Computed values

Compound & Symmetry & System & Functional & Remark & Surface energy γ [J/m2] \\
\hline
intermetallic Sr$_{2}$Zn$_{3}$ & Cmce & (1 1 0) facet, t$_{film}$ = 9.9 Å & HSE06 & doubtful: it includes the strain energy of another functional's geometry & 0.6 \\